Simulation summary

* orthorhombic TiLa2O5: DFT-r2SCAN hole effective mass along the b axis 1.9 mₑ, hole eff. mass (c direction) 2.4 mₑ, hole mass along the a-axis 25 mₑ
* ScAgSrTe3 (P2_1/m): r2SCAN+rVV10 hole effective mass along the b axis 0.19 mₑ, effective hole mass along a direction tilted 20° from the normal to the b–c plane 0.84 mₑ, hole eff. mass (14° from [10−1]) 1.8 mₑ